{"formula": "clean α-Al2O3(0001)", "case": "C atom (in C2H6N; bonded to 3 H and N; one of 2 alike) of reacted Ta(NMe2)5 (split into C8H24N4Ta (on Al and O) and C2H6N (on Al)), at a coverage of 0.73/nm²", "xc": "r²SCAN ΔSCF on r²SCAN+rVV10 geometries", "remark": "not checked against measurements; other products may be lower", "core-level C 1s binding-energy shift (relative to C bonded to 3 H and N in gaseous Ta(NMe2)5) [eV]": -0.71, "initial-state part of the C 1s shift (relative to C bonded to 3 H and N in gaseous Ta(NMe2)5) [eV]": -0.11}
{"formula": "Ru(0001) with one hcp-bound O atom per four top-layer Ru atoms (2×2 periodicity)", "case": "C atom (bonded to H and 2 C; one of 4 alike) of intact adsorbed benzotriazole, at a coverage of 0.99/nm²", "xc": "PBEsol ΔSCF on r²SCAN+rVV10 geometries", "remark": "not checked against measurements", "core-level C 1s binding-energy shift (relative to C bonded to H and 2 C in gaseous benzotriazole, a mean over 4 such atoms, after adding the adsorbate-free surface's work function) [eV]": -1.37}
{"formula": "hydroxylated h-La2O3(0001) with 10.0 OH nm⁻²", "case": "C atom (in C9H24N3Zr; bonded to 3 H and C; one of 3 alike) of the adsorbed product of the step O-H* + Zr(NEtMe)4 → O-Zr(NEtMe)3* + HNEtMe, at a coverage of 0.83/nm²", "xc": "r²SCAN ΔSCF on r²SCAN+rVV10 geometries", "remark": "not checked against measurements; one of several forms of this termination; the surface is metastable, as it has a lower form; the product may have lower forms; a little less sure, as it converged slowly", "core-level C 1s binding-energy shift (relative to C bonded to 3 H and C in gaseous Zr(NEtMe)4) [eV]": -1.25, "final-state (screening) part of the C 1s shift (relative to C bonded to 3 H and C in gaseous Zr(NEtMe)4) [eV]": -0.83}
{"formula": "clean AlN(10-10) surface", "case": "C atom (bonded to 3 H and Pt; C-Pt 2.07 Å) of adsorbed Pt(MeCp)Me3 (with a ligand detached from its metal), at a coverage of 1.08/nm²", "xc": "HSE06 ΔSCF on r²SCAN+rVV10 geometries", "remark": "not checked against measurements; partly dissociated, with a bond stretched by over 18%", "core-level C 1s binding-energy shift (relative to C bonded to 3 H and Pt in gaseous Pt(MeCp)Me3) [eV]": 0.77}
{"formula": "clean, distorted cubic TaN(100) surface", "case": "C atom (bonded to H, C and N, and to Ta of the surface; one of 2 alike) of intact adsorbed pyrrole, at a coverage of 0.65/nm²", "xc": "r²SCAN ΔSCF on r²SCAN+rVV10 geometries", "remark": "not checked against measurements; the thin slab distorts; the surface is metastable, as it has a lower form; the slab is probably too thin, so it may be 0.4 eV off", "core-level C 1s binding-energy shift (relative to C bonded to H, N and C in gaseous pyrrole, after adding the adsorbate-free surface's work function) [eV]": -2.49, "initial-state part of the C 1s shift (relative to C bonded to H, N and C in gaseous pyrrole, after adding the adsorbate-free surface's work function) [eV]": 0.06, "final-state (screening) part of the C 1s shift (relative to C bonded to H, N and C in gaseous pyrrole, after adding the adsorbate-free surface's work function) [eV]": -2.55}
{"formula": "hydroxylated m-HfO2(001) at a bridging OH coverage of 7.6 nm⁻²", "case": "C atom (in C12H29N3Ta; bonded to 2 H, N and C; one of 4 alike) of the adsorbed product of the step O-H* + Ta(NtBu)(NEt2)3 → O-Ta(NtBu)(NEt2)2* + HNEt2, at a coverage of 0.95/nm²", "xc": "r²SCAN ΔSCF on r²SCAN+rVV10 geometries", "remark": "not checked against measurements; the product may have lower forms", "core-level C 1s binding-energy shift (relative to C bonded to 2 H, N and C in gaseous Ta(NtBu)(NEt2)3, a mean over 6 such atoms) [eV]": -0.49, "initial-state part of the C 1s shift (relative to C bonded to 2 H, N and C in gaseous Ta(NtBu)(NEt2)3, a mean over 6 such atoms) [eV]": 0.33, "final-state (screening) part of the C 1s shift (relative to C bonded to 2 H, N and C in gaseous Ta(NtBu)(NEt2)3, a mean over 6 such atoms) [eV]": -0.82}
{"formula": "clean TiN(100) surface", "case": "C atom (in C9H24N3Zr; bonded to 2 H, N and C; C-N 1.45 Å, C-C 1.53 Å; one of 2 alike) of the adsorbed product of the step Zr(NEtMe)4 → Zr(NEtMe)3* + NEtMe*, at a coverage of 0.86/nm²", "xc": "RPBE ΔSCF on r²SCAN+rVV10 geometries", "remark": "not checked against measurements; the product may have lower forms; the hole is probably overscreened in this small cell", "core-level C 1s binding-energy shift (relative to C bonded to 2 H, N and C in gaseous Zr(NEtMe)4, after adding the adsorbate-free surface's work function) [eV]": -1.55}
{"formula": "nitrided SiO2/4H-SiC (polar faces)", "case": "C atom (bonded to 4 Si at 1.81 to 1.90 Å; 2.6 Å from the defect's centre; 4.0 Å into the 4H-SiC from the interface at the Si face (0001) of 4H-SiC) at interstitial H (charge +1; 2.0 Å into the 4H-SiC from the interface at the Si face (0001) of 4H-SiC) in a stack", "xc": "PBEsol ΔSCF on HSE06 geometries", "remark": "atoms' shifts narrowly missed their lab check; one small model of the interface", "core-level C 1s binding-energy shift (relative to the same atom without the defect) [eV]": 0.65, "initial-state part of the C 1s shift (relative to the same atom without the defect) [eV]": 0.69, "final-state (screening) part of the C 1s shift (relative to the same atom without the defect) [eV]": -0.04}
{"formula": "bare Ir(111) slab", "case": "C atom (in C6H18N3Ti; bonded to 3 H and N; one of 6 alike) of the adsorbed product of the step Ti(NMe2)4 → Ti(NMe2)3* + NMe2*, at a coverage of 0.98/nm²", "xc": "PBEsol ΔSCF on r²SCAN+rVV10 geometries", "remark": "not checked against measurements; the product may have lower forms", "core-level C 1s binding-energy shift (relative to C bonded to 3 H and N in gaseous Ti(NMe2)4, a mean over 8 such atoms, after adding the adsorbate-free surface's work function) [eV]": 0.07}
{"formula": "Si0.5Ge0.5(100)-(2×1), with one H on each dimer atom", "case": "C atom (in C6H18HfN3; bonded to 3 H and N; one of 6 alike) of the adsorbed product of the step Si-H* + Hf(NMe2)4 → Si-Hf(NMe2)3* + HNMe2, coverage 0.82 per nm²", "xc": "PBEsol ΔSCF on r²SCAN+rVV10 geometries", "remark": "not checked against measurements; one random arrangement of the alloy; the product may have lower forms", "core-level C 1s binding-energy shift (relative to C bonded to 3 H and N in gaseous Hf(NMe2)4, a mean over 8 such atoms) [eV]": -0.13}
{"formula": "hydroxylated m-ZrO2(-111) at a bridging OH coverage of 4.5 nm⁻²", "case": "C atom (bonded to 3 H and N; C-N 1.45 Å; one of 9 alike) of intact adsorbed Ta(NMe2)5, at a coverage of 0.75/nm²", "xc": "PBEsol ΔSCF on r²SCAN+rVV10 geometries", "remark": "not checked against measurements; at best metastable, as a reacted form is lower; a bond of the surface opens", "core-level C 1s binding-energy shift (relative to C bonded to 3 H and N in gaseous Ta(NMe2)5) [eV]": -1.07}
{"formula": "bare NiSi(010), in the setting Pnma, whose b is the shortest axis", "case": "C atom (bonded to 3 H and C; one of 3 alike) of intact adsorbed tBuOH, coverage 0.89 per nm²", "xc": "RPBE ΔSCF on r²SCAN+rVV10 geometries", "remark": "not checked against measurements; the thin slab distorts; the surface is metastable, as it has a lower form; the hole is probably overscreened in this small cell", "core-level C 1s binding-energy shift (relative to C bonded to 3 H and C in gaseous tBuOH, after adding the adsorbate-free surface's work function) [eV]": -0.47}
{"formula": "4H-CSi", "sg": "P63mc", "case": "Ir_i, 4H polytype, charge +1, atom: C with 2 Si at 1.77 to 1.85 Å and 1 Ir at 1.83 Å, 1.8 Å from the defect", "xc": "PBEsol ΔSCF on r²SCAN geometries", "remark": "such values missed their lab check", "core-level C 1s binding-energy shift (relative to the same site in the perfect crystal) [eV]": 0.61, "core-level C 1s binding-energy shift (relative to the mean over C's sites in the perfect crystal) [eV]": 0.58}
{"formula": "OH- and NH-covered beta-phase Si3N4(0001) (6.0 and 6.0 per nm², respectively)", "case": "C atom (in C3H9Si; bonded to 3 H and Si; one of 3 alike) of the adsorbed product of the step O-H* + SiMe3(NMe2) → O-SiMe3* + HNMe2, at a coverage of 0.67/nm²", "xc": "PBEsol ΔSCF on r²SCAN+rVV10 geometries", "remark": "not checked against measurements; the surface is metastable, as it has a lower form; the product may have lower forms", "core-level C 1s binding-energy shift (relative to C bonded to 3 H and Si in gaseous SiMe3(NMe2)) [eV]": -0.07}
{"formula": "bare Cu(111) slab", "case": "C atom (bonded to 3 H and N; one of 6 alike) of intact adsorbed P(NMe2)3, at a coverage of 1.14/nm²", "xc": "RPBE ΔSCF on r²SCAN+rVV10 geometries", "remark": "not checked against measurements; the hole is probably overscreened in this small cell", "core-level C 1s binding-energy shift (relative to C bonded to 3 H and N in gaseous P(NMe2)3, after adding the adsorbate-free surface's work function) [eV]": -0.65}
{"formula": "bare Pt(111) slab", "case": "C atom (in C6H14NSi; bonded to H, N and 2 C; one of 2 alike) of reacted SiH3(NiPr2) (split into C6H14NSi (on Pt) and 3 × H (on Pt)), at a coverage of 0.94/nm²", "xc": "RPBE ΔSCF on r²SCAN+rVV10 geometries", "remark": "not checked against measurements; other products may be lower; a charge-transfer final state, so the main line may lie higher", "core-level C 1s binding-energy shift (relative to C bonded to H, N and 2 C in gaseous SiH3(NiPr2), after adding the adsorbate-free surface's work function) [eV]": -0.06}
{"formula": "hydroxylated anatase TiO2(001) surface (4.7 terminal OH/nm²)", "case": "C atom (bonded to 3 H and C; C-C 1.48 Å) of intact adsorbed acetylacetone (enol), at a coverage of 0.78/nm²", "xc": "PBEsol ΔSCF on r²SCAN+rVV10 geometries", "remark": "not checked against measurements; the real surface's full reconstruction is left out", "core-level C 1s binding-energy shift (relative to C bonded to 3 H and C in gaseous Hacac, 1.49 Å from its heavy neighbour) [eV]": -0.11}
{"formula": "bare (010) face of beta-Ga2O3", "case": "C atom (in C4H10AlO; bonded to 3 H and C; 3.2 Å above the adsorbate-free surface's top heavy atom) of reacted AlMe2(OiPr) (split into C4H10AlO (on Ga and O) and CH3 (on Ga)), at a coverage of 0.73/nm²", "xc": "PBEsol ΔSCF on r²SCAN+rVV10 geometries", "remark": "not checked against measurements; the surface is metastable, as it has a lower form; other products may be lower", "core-level C 1s binding-energy shift (relative to C bonded to 3 H and C in gaseous AlMe2(OiPr)) [eV]": -0.37}
{"formula": "clean bixbyite In2O3(111) surface", "case": "C atom (bonded to 3 H and C) of intact adsorbed EtSH, at a coverage of 0.56/nm²", "xc": "r²SCAN ΔSCF on r²SCAN+rVV10 geometries", "remark": "not checked against measurements; at best metastable, as a reacted form is lower", "core-level C 1s binding-energy shift (relative to C bonded to 3 H and C in gaseous EtSH) [eV]": -0.30, "initial-state part of the C 1s shift (relative to C bonded to 3 H and C in gaseous EtSH) [eV]": 0.83, "final-state (screening) part of the C 1s shift (relative to C bonded to 3 H and C in gaseous EtSH) [eV]": -1.13}
{"formula": "Si(100)-(2×1), with one OH and one H on each dimer, and every OH on the same side of the row", "case": "C atom (in a molecule with no bond to the surface; bonded to 3 C) of intact adsorbed benzaldehyde, coverage 0.85 per nm²", "xc": "HSE06 ΔSCF on r²SCAN+rVV10 geometries", "remark": "not checked against measurements; the surface is metastable, as it has a lower form; at best metastable, as a reacted form is lower; less sure, as electrons probably drifted into a level that the hole pulls down", "core-level C 1s binding-energy shift (relative to C bonded to 3 C in gaseous benzaldehyde) [eV]": -0.56}
{"formula": "hydroxylated wurtzite ZnO(0001) (5.6 bridging OH/nm²)", "case": "C atom (bonded to H and 2 C) of intact adsorbed hexafluoroacetylacetone (enol), at a coverage of 0.92/nm²", "xc": "PBEsol ΔSCF on r²SCAN+rVV10 geometries", "remark": "not checked against measurements; the slab has an unscreened polarization field; a bond of the surface opens", "core-level C 1s binding-energy shift (relative to C bonded to H and 2 C in gaseous Hhfac) [eV]": -4.38}
{"formula": "diamond (C)", "case": "Hg_C, charge -2, atom: C with 3 C at 1.48 Å and 1 Hg at 1.94 Å, 1.9 Å from the defect", "xc": "PBEsol ΔSCF on r²SCAN geometries", "remark": "such values missed their lab check; one k-point can split like atoms by about 0.3 eV", "core-level C 1s binding-energy shift (relative to the perfect crystal) [eV]": -4.01}
{"formula": "bare GaAs(110)", "case": "C atom (bonded to 3 H and N; one of 6 alike) of intact adsorbed HfCp(NMe2)3, coverage 0.74 per nm²", "xc": "HSE06 ΔSCF on r²SCAN+rVV10 geometries", "remark": "not checked against measurements", "core-level C 1s binding-energy shift (relative to C bonded to 3 H and N in gaseous HfCp(NMe2)3) [eV]": -0.49}
{"formula": "bare Ta(110) slab", "case": "C atom (bonded to O and 2 C, and to Ta of the surface) of intact adsorbed acetylacetone (enol), at a coverage of 0.81/nm²", "xc": "RPBE ΔSCF on r²SCAN+rVV10 geometries", "remark": "not checked against measurements", "core-level C 1s binding-energy shift (relative to C bonded to O and 2 C in gaseous Hacac, 1.31, 1.38 and 1.49 Å from its heavy neighbours, after adding the adsorbate-free surface's work function) [eV]": -2.45}
{"formula": "bare Mo(110) slab", "case": "C atom (bonded to 3 C and Hf; one of 2 alike) of intact adsorbed Hf(MeCp)2Me(OMe), at a coverage of 0.65/nm²", "xc": "r²SCAN ΔSCF on r²SCAN+rVV10 geometries", "remark": "not checked against measurements; partly dissociated, with a bond stretched by over 18%; at best metastable, as a reacted form is lower", "core-level C 1s binding-energy shift (relative to C bonded to 3 C and Hf in gaseous Hf(MeCp)2Me(OMe), after adding the adsorbate-free surface's work function) [eV]": -0.30, "initial-state part of the C 1s shift (relative to C bonded to 3 C and Hf in gaseous Hf(MeCp)2Me(OMe), after adding the adsorbate-free surface's work function) [eV]": 1.72, "final-state (screening) part of the C 1s shift (relative to C bonded to 3 C and Hf in gaseous Hf(MeCp)2Me(OMe), after adding the adsorbate-free surface's work function) [eV]": -2.02}
{"formula": "bare W(110) slab", "case": "C atom (in C2H6N; bonded to 3 H and N; one of 2 alike) of the adsorbed product of the step Ti(NMe2)4 → Ti(NMe2)3* + NMe2*, at a coverage of 0.88/nm²", "xc": "PBEsol ΔSCF on r²SCAN+rVV10 geometries", "remark": "not checked against measurements; the product may have lower forms", "core-level C 1s binding-energy shift (relative to C bonded to 3 H and N in gaseous Ti(NMe2)4, a mean over 8 such atoms, after adding the adsorbate-free surface's work function) [eV]": -0.60}
{"formula": "bare Rh(111) slab", "case": "C atom (in CH3N; bonded to 3 H and N) of the adsorbed product of the step NMe2* → NMe* + CH3* (earlier: NMe2 is adsorbed alone), at a coverage of 1.01/nm²", "xc": "RPBE ΔSCF on r²SCAN+rVV10 geometries", "remark": "not checked against measurements; the product may have lower forms", "core-level C 1s binding-energy shift (relative to C bonded to 3 H and N in gaseous HNMe2, after adding the adsorbate-free surface's work function) [eV]": -1.14}
{"formula": "dried a-SiO2 slab with a free OH coverage of 1.4 nm⁻² and strained Si exposed at the surface", "case": "C atom (bonded to 3 H and C; 3.6 Å above the adsorbate-free surface's top heavy atom) of intact adsorbed AlEt3, at a coverage of 0.69/nm²", "xc": "r²SCAN ΔSCF on r²SCAN+rVV10 geometries", "remark": "not checked against measurements; one small patch, and a learned potential made the glass; the surface is metastable, as it has a lower form; at best metastable, as a reacted form is lower", "core-level C 1s binding-energy shift (relative to C bonded to 3 H and C in gaseous AlEt3) [eV]": -0.82, "initial-state part of the C 1s shift (relative to C bonded to 3 H and C in gaseous AlEt3) [eV]": -0.33, "final-state (screening) part of the C 1s shift (relative to C bonded to 3 H and C in gaseous AlEt3) [eV]": -0.49}
{"formula": "bare Al(111)", "case": "C atom (bonded to H, O and 2 C) of intact adsorbed iPrOH, coverage 0.91 per nm²", "xc": "PBEsol ΔSCF on r²SCAN+rVV10 geometries", "remark": "not checked against measurements; the hole is probably overscreened in this small cell", "core-level C 1s binding-energy shift (relative to C bonded to H, O and 2 C in gaseous iPrOH, after adding the adsorbate-free surface's work function) [eV]": -0.85}
{"formula": "Si-terminated bare CoSi2(111) surface (outermost trilayer Si-Co-Si)", "case": "C atom (in CH3; bonded to 3 H, and to Si and Co of the surface) of reacted InMe3 (split into CH3In (on Co and Si), CH3 (on Co and Si) and CH3 (on Si)), at a coverage of 0.91/nm²", "xc": "RPBE ΔSCF on r²SCAN+rVV10 geometries", "remark": "not checked against measurements; other products may be lower", "core-level C 1s binding-energy shift (relative to C bonded to 3 H and In in gaseous InMe3, after adding the adsorbate-free surface's work function) [eV]": -0.34}